NiAl (Pm-3m), under a constant hydrostatic tension of 2 GPa, in shear on (110) along [001], other stresses relaxed, stress and strain counted from the hydrostatic state / DFT (r2SCAN) (remark: past the first instability in r2SCAN) / shortest Ni–Al bond length at peak stress among bonds present in the unstrained crystal: 2.36 Å / maximum Ni–Al bond length at peak stress (bonds as defined in the unstrained crystal): 2.88 Å / min. Ni-Ni distance at max. stress (neighbors defined at zero strain): 2.75 Å / largest separation of initially neighboring nickel atoms at the highest stress reached: 3.04 Å / min. Al-Al distance at max. stress (neighbors defined at zero strain): 2.75 Å / largest separation of initially neighboring aluminum atoms at the highest stress reached: 3.04 Å